compound, symmetry, theory, total magnetic moment per atom [μB per atom]
NbInAl2, I4/mmm, DFT (PBEsol), 0.00
tetragonal Ni₄Sn₃Zr₃, #119, r2SCAN meta-GGA, 0.00